Calculated properties

We ran HSE06 on a (11-20)-oriented surface of CuPt-ordered InAs0.5P0.5 (R3m, No. 160) (terminated by In2AsP over In2AsP, from the bulk band edges) and found that its conduction band minimum below the vacuum level is 4.47 eV.
We ran r²SCAN on a (010)-oriented surface of Ga4Sr3O9 (P-1, No. 2) (terminated by Sr over O, from the bulk band edges) and found that its conduction band minimum below the vacuum level is 1.42 eV.
We ran HSE06 on a (101)-oriented surface of cooperite (PtS) (terminated by S over 2 Pt, from the bulk band edges) and found that its conduction band minimum below the vacuum level is 4.64 eV.
When a (010)-oriented surface of ordered MgSe0.75S0.25 (Pmn21, No. 31) (terminated by Mg2SeS over Mg2Se2, from the bulk band edges) is calculated with HSE06, the conduction band minimum below the vacuum level is 3.05 eV.
When the (101) surface of marcasite LiO2 (Pnnm) (ending in O over Li, from the bulk band edges) is calculated with HSE06, the conduction band minimum below the vacuum level is 3.84 eV.
When a (20-1)-oriented surface of PtMn2S6 (C2/m, No. 12) (terminated by 3 S over Mn2Pt, from the bulk band edges) is calculated with HSE06, the conduction band minimum below the vacuum level is 5.27 eV.
We ran HSE06 on a (110)-oriented surface of CuSO4 (Pnma, No. 62) (terminated by O over 2 O, from the bulk band edges) and found that its conduction band minimum below the vacuum level is 5.54 eV.
When a (010)-oriented surface of Ga2Ca5Sb6 (Pbam, No. 55) (terminated by Sb over Ga, from the bulk band edges) is calculated with r2SCAN+rVV10, the conduction band minimum below the vacuum level is 3.49 eV.
We ran r²SCAN on a (10-1)-oriented surface of Ta2SrO6 (C2/m, No. 12) (terminated by O over O and Ta, from the bulk band edges) and found that its conduction band minimum below the vacuum level is 2.66 eV.
We ran r²SCAN on a (110)-oriented surface of WCaBa2O6 (I4/m, No. 87) (terminated by O over 2 Ba, from the bulk band edges) and found that its conduction band minimum below the vacuum level is 1.14 eV.
We ran r²SCAN on a (010)-oriented surface of Sr2Si5N8 (Pmn21, No. 31) (terminated by Si over 2 N, from the bulk band edges) and found that its conduction band minimum below the vacuum level is 0.63 eV.
We ran HSE06 on a (112)-oriented surface of InNi2Zr2Sb (I-42d, No. 122) (terminated by InSb over 2 Ni, from the bulk band edges) and found that its conduction band minimum below the vacuum level is 4.21 eV.